{"compound": "Cs6TeSO8F2", "space_group": "F-43m", "system": "+1.5% biaxial strain in the (111) plane", "method": "PBEsol", "E(ε) − E(0) [meV/atom]": 0.930, "average in-plane stress (tensile positive) [GPa]": 0.613}